| compound | case | theory | length of the new Si-O bond in the product [Å] | length of the new O-H bond in the product [Å] |
|---|---|---|---|---|
| hydroxylated (101) surface of α-cristobalite SiO$_{2}$ with 4.9 single silanol groups nm⁻² | etch step (*O)2(*S)SiF + H2O(g) → (*O)(*S)SiF(OH) + *OH (H2O breaking the Si-O back bond; S in place of one of the site's O neighbours), A = 1.63 nm² per surface cell | r2SCAN+rVV10 | 1.65 | 0.97 |